substrate-free HfO2 film 6 cation layers thick, cut parallel to the (001) plane of the monoclinic P21/c crystal, 1 substitutional (NH)_O per 26 Å² of each surface
functional: r2SCAN+rVV10
remark: not checked against measurements; sensitive to the arrangement of H; the k-mesh can miss a band edge
ionisation energy (mean of both faces): 5.61 eV
depth of the conduction band minimum below the vacuum level, averaged over both faces: 2.26 eV
calculated band gap (counting any surface states): 3.34 eV

freestanding ZrO2 membrane with (101) faces and 10 cation layers, derived from the polar oIII polymorph (Pca2_1), uncapped clean surfaces, c-axis polar, sides named for the polarization inherited from the bulk on cutting
functional: one-shot HSE06 on r2SCAN+rVV10 orbitals and geometries
remark: not checked against measurements; the film left that phase as it relaxed, and what it became depends on the search; the k-mesh can miss a band edge
ionization potential of the positively poled surface: 6.53 eV
IP (P⁻ surface): 6.52 eV
electron affinity (EA) on the face with positive polarisation charge: 1.38 eV
χ (P⁻ surface): 1.38 eV
calculated band gap (counting any surface states): 5.14 eV

freestanding Hf0.5Zr0.5O2 membrane with (001) faces and 6 cation layers, derived from the polar oIII polymorph (Pca2_1), polar c axis, layer-by-layer Hf/Zr ordering, coverage of 1 H2O on each face with 1 H⁺ relocated from the positive to the negative face, both per 26 Å²
functional: r2SCAN+rVV10
remark: the same calculation in HSE06 missed its lab check; sensitive to the arrangement of H; the k-mesh can miss a band edge
ionisation energy I from bulk Ev at the surface with positive bound charge: 6.86 eV
ionisation potential from the bulk valence band maximum at the negatively polarised face: 5.76 eV